Calculated properties

crystal	space group	functional	log moment slope with log volume	hydrostatic bulk modulus [GPa]
TiNb<sub>4</sub>Sn	Cmmm, #65	DFT-r2SCAN	4.02	156